Calculated properties

MACE-MPA-0 (machine-learned potential) predicts that In2Au (Fm-3m, cubic) has an arithmetic mean of the Voigt and Reuss shear moduli of 16.58 GPa, an E_VRH of 44.99 GPa, a C11 of 75.22 GPa, a C12 of 40.73 GPa and a C44 of 16.16 GPa.
PET-OMAD-S (machine-learned potential) gives BAlAsSb (R3m, rhombohedral) an arithmetic mean of the Voigt and Reuss shear moduli of 48.10 GPa, an E_VRH of 120.1 GPa, a C11 of 148.1 GPa, a C12 of 45.81 GPa, a C13 of 37.23 GPa and a C33 of 181.7 GPa.
PBEsol+D3(BJ) gives wurtzite CdTe (P63mc) (started as wurtzite) an arithmetic mean of the Voigt and Reuss shear moduli of 11.61 GPa, an E_VRH of 32.15 GPa, a C11 of 62.60 GPa, a C12 of 41.96 GPa and a C13 of 33.92 GPa. Experimentally, CdTe (F-43m) has a shear modulus of 14 GPa (polycrystal, 298 K). Experimentally, CdTe (zincblende, F-43m) has a Young's modulus of 37 GPa.
MACE-MPA-0 (machine-learned potential) predicts that HfCrN2 (P-3m1) has an arithmetic mean of the Voigt and Reuss shear moduli of 83.95 GPa, an E_VRH of 211.4 GPa, a C11 of 260.5 GPa, a C12 of 37.05 GPa, a C13 of 96.77 GPa and a C33 of 385.7 GPa.
PBE+D3(BJ) predicts that Cd2PCl (R3m) has an arithmetic mean of the Voigt and Reuss shear moduli of 7.69 GPa, an E_VRH of 21.43 GPa, a C11 of 64.86 GPa, a C12 of 47.50 GPa, a C13 of 16.59 GPa and a C33 of 38.30 GPa.
rigid-ion Morse (force field) gives SnZrBa2O6 (P4/mmm, tetragonal) an arithmetic mean of the Voigt and Reuss shear moduli of 97.83 GPa, an E_VRH of 245.4 GPa, a C11 of 293.1 GPa, a C12 of 112.7 GPa, a C13 of 89.98 GPa and a C33 of 324.5 GPa.
DFT (PBE) predicts that ordered RbTa0.5Nb0.5O3 (Fm-3m, cubic) has an arithmetic mean of the Voigt and Reuss shear moduli of 120.1 GPa, an E_VRH of 293.9 GPa, a C11 of 370.7 GPa, a C12 of 80.63 GPa and a C44 of 105.8 GPa.
PET-OMat-S (machine-learned potential) predicts that MnSr2TeO6 (C2/m, monoclinic) has an arithmetic mean of the Voigt and Reuss shear moduli of 47.23 GPa, an E_VRH of 125.1 GPa, a Poisson's ratio νH in the Hill approximation of 0.324, a polycrystalline longitudinal elastic wave velocity vl of 5.710 km/s, a transverse sound velocity vt of the polycrystalline aggregate of 2.912 km/s and an elastic Debye temperature θD of 407.7 K.
PET-OMat-S (machine-learned potential) predicts that AuIn2Sb3 (Imm2, orthorhombic) has an arithmetic mean of the Voigt and Reuss shear moduli of 4.05 GPa, an E_VRH of 11.77 GPa, a Poisson's ratio νH in the Hill approximation of 0.451, a polycrystalline longitudinal elastic wave velocity vl of 2.671 km/s, a transverse sound velocity vt of the polycrystalline aggregate of 0.796 km/s and an elastic Debye temperature θD of 83.19 K.
PET-OMAD-S (machine-learned potential) gives Sc4YN5 (R-3m, rhombohedral) an arithmetic mean of the Voigt and Reuss shear moduli of 155.7 GPa, an E_VRH of 368.8 GPa, a C11 of 401.5 GPa, a C12 of 93.97 GPa, a C13 of 88.20 GPa and a C33 of 408.1 GPa.
MACE-MPA-0 (machine-learned potential) gives YScP2 (P4/mmm) an arithmetic mean of the Voigt and Reuss shear moduli of 64.69 GPa, an E_VRH of 158.2 GPa, a C11 of 178.5 GPa, a C12 of 71.32 GPa, a C13 of 33.82 GPa and a C33 of 221.0 GPa.
DFT (PBE) predicts that Hg2SeTe (P3m1) (remark: doubtful) has an arithmetic mean of the Voigt and Reuss shear moduli of 11.64 GPa, an E_VRH of 31.61 GPa, a C11 of 52.57 GPa, a C12 of 33.42 GPa, a C13 of 24.05 GPa and a C33 of 66.04 GPa.
MACE-MPA-0 (machine-learned potential) predicts that alpha-quartz SiO2 (P3221) has an arithmetic mean of the Voigt and Reuss shear moduli of 42.45 GPa, an E_VRH of 90.86 GPa, a C11 of 86.25 GPa, a C12 of 1.55 GPa, a C13 of 12.37 GPa and a C33 of 93.43 GPa. Experimentally, it has a shear modulus of 29.47 GPa (quartz, single crystal, effective shear modulus of the quartz crystal microbalance plate, not an isotropic average), a Young's modulus of 76 GPa (quartz, single crystal, whisker, tensile along whisker axis), a C11 of 85.1 GPa (quartz, single crystal, 293 K), a C12 of 7.09 GPa (α-quartz, single crystal, 293 K, ultrasonic), a C13 of 12.009 GPa (α-quartz, single crystal, 298 K, constant electric field) and a C33 of 107.1 GPa (alpha quartz, single crystal).
SevenNet-0 (machine-learned potential) predicts that ordered V5Sn1.5Si1.5 (P-62m, hexagonal) has an arithmetic mean of the Voigt and Reuss shear moduli of 48.32 GPa, an E_VRH of 130.5 GPa, a C11 of 242.8 GPa, a C12 of 161.0 GPa, a C13 of 84.70 GPa and a C33 of 194.2 GPa.
PET-OMat-S (machine-learned potential) predicts that BiSn6As3 (R-3m, rhombohedral) has an arithmetic mean of the Voigt and Reuss shear moduli of 4.27 GPa, an E_VRH of 12.29 GPa, a C11 of 46.71 GPa, a C12 of 37.47 GPa, a C13 of 28.33 GPa and a C33 of 34.32 GPa.
MACE-MPA-0 (machine-learned potential) gives FePd3 (C2/m, monoclinic) an arithmetic mean of the Voigt and Reuss shear moduli of 61.06 GPa, an E_VRH of 163.0 GPa, a Poisson's ratio νH in the Hill approximation of 0.335, a polycrystalline longitudinal elastic wave velocity vl of 4.838 km/s, a transverse sound velocity vt of the polycrystalline aggregate of 2.413 km/s and an elastic Debye temperature θD of 327.9 K.
DFT (PBEsol) gives In2ZnS4 (Fd-3m, cubic) (lattice fixed to that of NiIn2S4) an arithmetic mean of the Voigt and Reuss shear moduli of 30.42 GPa, an E_VRH of 82.99 GPa, a C11 of 124.5 GPa, a C12 of 90.57 GPa and a C44 of 44.94 GPa.
PET-OMat-S (machine-learned potential) predicts that NaZnVO4 (Cmcm) has an arithmetic mean of the Voigt and Reuss shear moduli of 18.91 GPa, an E_VRH of 52.21 GPa, a Poisson's ratio νH in the Hill approximation of 0.381, a polycrystalline longitudinal elastic wave velocity vl of 5.069 km/s, a transverse sound velocity vt of the polycrystalline aggregate of 2.227 km/s and an elastic Debye temperature θD of 321.2 K.
MEAM (force field) gives NiCoFe (P3m1, trigonal) an arithmetic mean of the Voigt and Reuss shear moduli of 76.33 GPa, an E_VRH of 203.2 GPa, a C11 of 315.6 GPa, a C12 of 144.8 GPa, a C13 of 135.2 GPa and a C33 of 339.6 GPa. When NiCoFe (Fm-3m) is measured, the Young's modulus is 162 GPa (polycrystal). When NiCoFe (fcc, Fm-3m) is measured, the shear modulus is 62.1 GPa.
PET-OMat-S (machine-learned potential) gives Al2CuRh (P4/mmm, tetragonal) an arithmetic mean of the Voigt and Reuss shear moduli of 54.17 GPa, an E_VRH of 144.7 GPa, a C11 of 178.5 GPa, a C12 of 127.9 GPa, a C13 of 133.5 GPa and a C33 of 175.9 GPa.
PET-MAD-S 1.6 (machine-learned potential) gives HgCu2SiTe4 (I-4, tetragonal) an arithmetic mean of the Voigt and Reuss shear moduli of 21.03 GPa, an E_VRH of 55.78 GPa, a C11 of 70.55 GPa, a C12 of 44.18 GPa, a C13 of 45.29 GPa and a C33 of 69.62 GPa.
PET-MAD-S 1.6 (machine-learned potential) gives ordered Ga0.5Al0.5Sb (P3m1, trigonal) an arithmetic mean of the Voigt and Reuss shear moduli of 29.25 GPa, an E_VRH of 73.57 GPa, a C11 of 93.86 GPa, a C12 of 34.60 GPa, a C13 of 22.22 GPa and a C33 of 109.3 GPa.
SevenNet-0 (machine-learned potential) predicts that AlScLa2O6 (C2/m, monoclinic) has an arithmetic mean of the Voigt and Reuss shear moduli of 65.75 GPa, an E_VRH of 173.3 GPa, a Poisson's ratio νH in the Hill approximation of 0.318, a polycrystalline longitudinal elastic wave velocity vl of 6.401 km/s, a transverse sound velocity vt of the polycrystalline aggregate of 3.308 km/s and an elastic Debye temperature θD of 477.4 K.
DFT (PBEsol) predicts that GaP has an arithmetic mean of the Voigt and Reuss shear moduli of 52.69 GPa, an E_VRH of 130.9 GPa, a C11 of 134.1 GPa, a C12 of 59.85 GPa and a C44 of 66.66 GPa. Experiment gives it a shear modulus of 56 GPa (polycrystal, 298 K), a Young's modulus of 142 GPa, a C11 of 141.2 GPa (single crystal, 300 K), a C12 of 62.53 GPa (zincblende, single crystal, 300 K, n-type, 1-8e16 cm-3) and a C44 of 70.47 GPa (single crystal, 300 K).